Calculated properties

## AsK2Pd3 (01-12) (R-3m)
r²SCAN results
WF: 2.71 eV

## GeKPd (001) (C2/m)
r2SCAN+rVV10 results
WF: 1.74 eV